formula	symmetry	case	method	remark	result
Al<sub>2</sub>O<sub>3</sub>	#167	corundum phase, under isotropic tensile stress	PBEsol	-	hydrostatic tensile stress at a mean linear strain of 0.8% 5.52 GPa; hydrostatic tensile stress at a mean linear strain of 2% 12.8 GPa; hydrostatic tensile stress at a mean linear strain of 4% 22.5 GPa; hydrostatic tensile stress at a mean linear strain of 6% 29.7 GPa; hydrostatic tensile stress at a mean linear strain of 8% 35.0 GPa
scission of SiCl2CH2CHCH2* into SiClCH2CHCH2* and Cl* on the (011) face of PtSi terminated by Si (axes b < a < c)	-	-	rev-vdW-DF2	this method missed its lab check	activation barrier relative to the adsorbed reactant 0.11 eV
TaN(10-11) surface reaction CH<sub>3</sub>C(CH<sub>3</sub>)CH<sub>3</sub>* → CH<sub>3</sub>C(CH<sub>2</sub>)CH<sub>3</sub>* + H* (ε phase, N-terminated slab)	-	-	optB88-vdW//rev-vdW-DF2	the same calculation in rev-vdW-DF2 missed its lab check	activation barrier relative to the adsorbed reactant 0.12 eV
wurtzite AlN with Zn on 8.33% of the cation sites and Si on 8.33% of the cation sites	-	(0001) film at +3% biaxial strain, one quasi-random Al40Zn4Si4N48 cell	PBEsol	not checked against measurements	a-axis lattice constant 3.202 Å; c-axis lattice parameter 4.898 Å
bond scission of adsorbed SiH<sub>2</sub>F that gives SiH<sub>2</sub>* and F* on iridium (211)	-	-	harmonic transition-state theory on RPBE//rev-vdW-DF2	a pose with a barely broken bond is lower	base-10 logarithm of the forward reaction rate constant in s⁻¹ at 200 °C 3.2; base-10 logarithm of the forward reaction rate constant in s⁻¹ at 300 °C 4.8; base-10 logarithm of the forward reaction rate constant in s⁻¹ at 400 °C 6.0
Sc-doped polar orthorhombic ZrO<sub>2</sub> (Pca2₁) with Sc on 6.25% of cation sites and charge-compensating vacancies on 1.56% of O sites	-	biaxially strained (+3%) (001) film, single Zr<sub>30</sub>Sc<sub>2</sub>O<sub>63</sub> SQS, coherent polarization reversal by exchange of the polar and nonpolar spacer layers	r2SCAN+rVV10	not checked against measurements	reaction energy of polarization switching, E<sub>final</sub> − E<sub>initial</sub>, without dopant rearrangement 3.4 meV per formula unit; spontaneous polarization P<sub>s</sub> (half the switched charge along c) 36.2 μC/cm2
a-HfO<sub>2</sub> (6.7 OH/nm²)	-	reaction O-H* + MoCl5 → O-MoCl4* + HCl at a full inhibitor layer of ethanol (bound by EtOH + OH* → C2H5O* + H2O; 5.9 per nm²), less one molecule per cell,, in-plane cell area 1.19 nm², pressure of the gas 10 Pa	transition-state theory on r2SCAN+rVV10	not checked against measurements; from a constrained structure, not a true saddle; its electronic state is in doubt; one patch of a glass that a learned potential made; the separated products may be too high; with estimated vibrations	log10 of the net rate per site in s⁻¹ at 250 °C, ignoring competing reactions 0.0; log10 of the net rate per site in s⁻¹ at 400 °C, ignoring competing reactions 0.1; log10 of the net rate per site in s⁻¹ at 550 °C, ignoring competing reactions -0.1
the reaction cyclo[CH(O)CHCHCHCH]* → cyclo[CCH(O)CHCHCH]* + H* on Rh(211)	-	-	optB88-vdW//rev-vdW-DF2	the same calculation in rev-vdW-DF2 missed its lab check	activation barrier relative to the adsorbed reactant 0.79 eV